Simulation summary

## CaSi, thin (001)-oriented layer, thickness ~10 Å, Sc replacing the outermost Ca atoms
GGA-PBE results
work function Φ: 3.70 eV

## orthorhombic TaVO4 in Cmmm, neutral vanadium-on-Ta antisite, 24-atom supercell, referenced to the pure elements
GGA-PBE results
formation energy E_f: 0.86 eV

## Sc2Ga3AlN6 in P3m1
GGA-PBEsol results
bulk modulus: 226 GPa

## α-MoSi2 in I4/mmm
PET-MAD-S 1.6 (machine-learned potential) results
E_f: -0.47 eV per atom
experimental value: formation enthalpy = -31.48 kcal/mol (298 K)

## 4H-Ge, neutral H at an interstitial site (H_i), 32-atom supercell, referenced to the pure elements
RPBE results
remark: doubtful: it includes the strain energy of another functional's geometry
formation energy E_f: 1.46 eV

## MgHf2O5 in Cmcm
GGA-PBE results
remark: without LO-TO splitting
maximum zone-center phonon frequency (no LO-TO splitting): 725 cm⁻¹

## akimotoite (MgSiO3) in R-3, (0001)-oriented surface, slab thickness = 18.3 Å
HSE06@PBE results
calculated band-gap energy: 5.41 eV
experimental value: bulk MgSiO3 (enstatite, Pbca): band gap = 8.8 eV (300 K, normal-incidence specular reflectance)

## alpha-quartz SiO2(0001) slab in P3121, slab thickness = 9.1 Å
GGA-PBE results
remark: doubtful: it includes the strain energy of another functional's geometry
surface energy per unit area: 2.22 J m⁻²
experimental value: SiO2 (quartz, P3121): mean surface energy = 0.78 J/m² (powder)